- ordered Cd₀.₇₅Zn₀.₂₅Se₀.₅Te₀.₅ (Amm2), neutral Zn_Te defect, supercell size: 32 atoms: hybrid DFT (HSE06) calculated largest eigenvalue gap in the neighborhood of the Fermi level 1.129 eV, calculated energy of the lowest unoccupied state relative to the highest occupied state 1.129 eV
- Fr2Na3I5 (C2/m), Ag substituting for Na (6-fold site), 1 in 9: PBE0 calculated largest eigenvalue gap in the neighborhood of the Fermi level 4.445 eV, calculated energy of the lowest unoccupied state relative to the highest occupied state 4.445 eV
- Ca₃Al₃Si₂SbO₁₄ (P321), F_O defect (next to 1 Al and 1 Si), 1 in every 42 substituted: hybrid DFT (HSE06) calculated largest eigenvalue gap in the neighborhood of the Fermi level 3.496 eV, calculated energy of the lowest unoccupied state relative to the highest occupied state 1.491 eV, net spin magnetization integrated over the cell 1 μ_B, highest spin moment of any atom 0.174 μ_B
- ScPb₂BiO₆ (P2₁/c), neutral V_Pb defect, supercell size: 40 atoms: PBEsol0 calculated largest eigenvalue gap in the neighborhood of the Fermi level 2.183 eV, calculated energy of the lowest unoccupied state relative to the highest occupied state 2.183 eV